Compound, Symmetry, Method, Compression modulus [GPa], measured
YNi4B, P6/mmm, r2SCAN meta-GGA, 174, -
VW, Cmmm, r2SCAN meta-GGA, 256, -
Ni2PtS6, C2/m, r2SCAN+rVV10, 48, -
Au2La5O2, "Fmmm, #69", r2SCAN+rVV10, 73, -
MgO20Ru4Sr10, "I4/m, #87", r2SCAN meta-GGA, 134, -
VW2Mo, F-43m, r2SCAN meta-GGA, 279, -
Cu3LaS3, "P-31m, #162", r2SCAN meta-GGA, 81, -
Ba3Zn4Si2, C2/m, r2SCAN meta-GGA, 41, -
Cu2Ge4HfTa, "P4mm, #99", r2SCAN meta-GGA, 146, -
Ag2Ba3In, "Cmmm, #65", r2SCAN meta-GGA, 25, -
MgVO2, Fd-3m, r2SCAN+U, 176, -
Al5AuSc6, "Cmmm, #65", r2SCAN meta-GGA, 86, -
In2Ni8Se, "P4/mmm, #123", r2SCAN meta-GGA, 169, -
ThReB4, Cmmm, r2SCAN meta-GGA, 245, -
AuAl7, Fm-3m, r2SCAN meta-GGA, 104, -
rock-salt SbY, "Fm-3m, #225", r2SCAN+rVV10, 66, bulk modulus = 66 GPa (NaCl type)
KNiGa2(PO4)3·2H2O, "C2/c, #15", r2SCAN+U, 77, -
In2MnS2Se2, "R3m, #160", r2SCAN+rVV10, 52, -
BiInPt, "F-43m, #216", r2SCAN meta-GGA, 96, -
O5ScTi2, "Cc, #9", r2SCAN+U, 187, -
SrInAsO, P63mc, r2SCAN meta-GGA, 58, -
Au2BaY, "P4/mmm, #123", r2SCAN meta-GGA, 57, -
TiNbZnSn, Pmmm, r2SCAN meta-GGA, 134, -
Cr3Mg2S8Sc, "R-3m, #166", r2SCAN meta-GGA, 83, -
HfPdPt6, "P4/mmm, #123", r2SCAN meta-GGA, 248, -
F6MnRb2, "P6_3mc, #186", r2SCAN+U, 26, -
Co5Ir4, "I4/mmm, #139", r2SCAN meta-GGA, 267, -
Ca2LaSrTe4, "P2/m, #10", r2SCAN+rVV10, 44, -
AuPSe4, "P-1, #2", r2SCAN+rVV10, 16, -
Br3Np, "Cmcm, #63", r2SCAN+rVV10, 26, -
Sn3Ti5, "P6_3/mcm, #193", r2SCAN meta-GGA, 114, -
BaIn2Y, "P4/mmm, #123", r2SCAN meta-GGA, 39, -